Simulation summary

crystal  space group  functional  volume [Å3/atom]
hexagonal ordered RbCd$_{0.5}$Zn$_{0.5}$As  P$\bar{6}$m2  LDA  28.4
trigonal PbSi$_{5}$C$_{4}$Ge$_{2}$  P3m1  MS1  14.7